{"compound": "Y3In3ZrTe8", "space_group": "R-3m", "system": "neutral Zr-on-In antisite, 30-atom cell, from the pure elements", "method": "r²SCAN", "ΔE_f [eV]": 0.81}
{"compound": "Nb2TiZnO8", "space_group": "P2", "system": "aluminum replacing zinc, 1 out of 4", "method": "PET-OMat-S (machine-learned potential)", "energy of substitution [eV]": -3.52}
{"compound": "PtHfSi", "space_group": "P2_1/m", "system": "(010) facet, 5.8 Å thick layer", "method": "rev-vdW-DF2", "calculated energy gap [eV]": 0.00}
{"compound": "Cu2YSi2", "space_group": "I4/mmm", "method": "r²SCAN+SOC", "DOS within ~0.2 eV of E_F [states/eV per atom]": 0.223}
{"compound": "MoWS2Se2", "space_group": "P3m1", "system": "antimony replacing selenium (next to 3 W), 25% Sb doping", "method": "r²SCAN+D3(BJ)", "lattice parameter along the a axis [angstrom]": 3.217, "length of lattice vector c [angstrom]": 13.02, "⟨d_NN⟩ (dopant site, 3-fold coordination) [angstrom]": 2.872, "change in cell volume per atom [%]": 1.700}
{"compound": "YMg2As2", "space_group": "P-3m1", "method": "PBEsol", "elastic constant C33 [GPa]": 109.5, "elastic constant C44 [GPa]": 53.98, "Poisson's ratio (Voigt–Reuss–Hill average)": 0.262, "longitudinal wave velocity of the polycrystalline aggregate [km/s]": 5.250, "speed of sound (shear waves, polycrystal) [km/s]": 2.982, "θ_D from the mean sound velocity [K]": 353.2}
{"compound": "AlSc2Ca2Se6", "space_group": "C2/m", "method": "SG4", "DOS within ~0.4 eV of E_F [states/eV per atom]": 0.341, "Ca2Sc3Se6–Ca2Al3Se6 mixing energy (C2/m endmembers as reference) [meV/atom]": 7.811}
{"compound": "Bi2CuCs5", "space_group": "R-3m", "method": "PET-OMat-S (machine-learned potential)", "volume [Å³ per atom]": 48.6}
{"compound": "In6NP5", "space_group": "Pmm2", "system": "neutral nitrogen interstitial, 24-atom simulation cell, with respect to the elemental phases", "method": "r²SCAN+D3(BJ)", "ΔE_f [eV]": 1.82}
{"compound": "Zn3Ta", "space_group": "P4/mmm", "system": "gallium replacing zinc (next to 4 Ta and 8 Zn), 1 out of 24", "method": "HISS", "DOS within ~0.4 eV of E_F [states/eV per atom]": 0.203}
{"compound": "Sn4Pd11Al", "space_group": "Amm2", "system": "two dopants in close proximity", "method": "r²SCAN", "remark": "doubtful", "energy of the pair relative to the two isolated defects [eV]": 0.608}
{"compound": "Pd6CdGa", "space_group": "P-6m2", "method": "r²SCAN-L", "volume [Å³ per atom]": 15.7}
{"compound": "AlIn5As6", "space_group": "P31m", "system": "(10-10) facet, 19.1 Å thick layer", "method": "r²SCAN+D3(BJ)", "CBM depth below vacuum [eV]": 4.10}
{"compound": "Co2Ge3Si", "space_group": "Aem2", "method": "r²SCAN", "DOS within ~0.4 eV of E_F [states/eV per atom]": 0.358}
{"compound": "PtVSe4", "system": "2D sheet", "method": "HSEsol", "remark": "doubtful", "IP [eV]": 5.69}
{"compound": "CaAgGe2", "space_group": "Pnma", "system": "(110) surface, 9.2 Å film", "method": "HISS", "remark": "doubtful: it includes the strain energy of another functional's geometry", "specific surface energy [J m⁻²]": 0.86}
{"compound": "Zn6S5Se", "space_group": "P31m", "system": "(10-10) surface, 5.7 Å film", "method": "r²SCAN+SOC", "CBM depth below vacuum [eV]": 3.25}
{"compound": "PdBaO3", "space_group": "P6_3mc", "system": "(11-20) facet, 8.5 Å thick layer", "method": "r²SCAN+rVV10", "CBM depth below vacuum [eV]": 3.96}
{"compound": "Al3N2As", "space_group": "P6_3mc", "system": "magnesium replacing aluminum (next to 4 N), 1 out of 24", "method": "LDA+SOC", "energy of substitution [eV]": -0.87}
{"compound": "Zn6Cu2Mn", "space_group": "C2/m", "system": "(100) facet, 10.5 Å thick layer", "method": "r²SCAN+rVV10", "remark": "not the ground state", "workfunction [eV]": 4.09}
{"compound": "AuTi2", "space_group": "I4/mmm", "method": "vdW-DF-cx", "wavenumber of the lowest-lying optical phonon at the Brillouin zone centre (negative if imaginary) [cm^-1]": 126.2}
{"compound": "InCu2BaSe2S2", "space_group": "Fmm2", "method": "N12", "DOS within ~0.4 eV of E_F [states/eV per atom]": 0.343, "BaCu2InS4–BaCu2InSe4 mixing energy (I-42m endmembers as reference) [meV/atom]": 13.61}
{"compound": "Ag3AsSe4", "space_group": "P-43m", "system": "germanium replacing arsenic, 1 out of 4", "method": "HISS", "DOS within ~0.4 eV of E_F [states/eV per atom]": 0.364}
{"compound": "Cd2Cu9Ca", "system": "thin (100)-oriented layer, roughly 8 angstroms thick", "method": "SG4", "remark": "doubtful", "DOS within ~0.2 eV of E_F [states/eV per atom]": 0.353}
{"compound": "InScSr", "system": "thin (100)-oriented layer, ~7 Å thick, indexed on the ordered crystal's axes, outermost In replaced by Sn", "method": "HSE06", "calculated energy gap [eV]": 0.00}
{"compound": "Ba4SSe3", "space_group": "Pmmm", "method": "HSE06", "enthalpy of formation [eV atom⁻¹]": -2.29}
{"compound": "MnCrPt6", "space_group": "P4/mmm", "method": "SevenNet-l3i5 (machine-learned potential)", "volume [Å³ per atom]": 15.2}
{"compound": "SrNi2In2", "space_group": "C2/m", "system": "(110) surface, 11.4 Å film", "method": "HSE06", "workfunction [eV]": 3.89}
{"compound": "Al3In2Sb5", "space_group": "I-4m2", "system": "(100) facet, 6.7 Å thick layer", "method": "PET-MAD-S 1.6 (machine-learned potential)", "specific surface energy [J m⁻²]": 0.59}
{"compound": "MoV8", "space_group": "I4/mmm", "system": "(100) facet, 13.4 Å thick layer", "method": "HISS", "remark": "doubtful: it includes the strain energy of another functional's geometry", "specific surface energy [J m⁻²]": 2.68}
{"compound": "Al3InAs2Sb2", "space_group": "P3m1", "system": "(11-20) facet, 4.2 Å thick layer", "method": "optB88-vdW", "CBM depth below vacuum [eV]": 3.90}
{"compound": "Pb5Sn2Se7", "space_group": "C2/m", "system": "(010) surface, 13.4 Å film", "method": "MS0", "CBM depth below vacuum [eV]": 3.61}